HSE06 run on NaAlS₂ in C2/c finished: ω_max(Γ) of the simulation cell = 516.8 1/cm
HSE06 run on Al₂SbBi in P4̄m2 finished: cell volume per atom = 31 Å³ per atom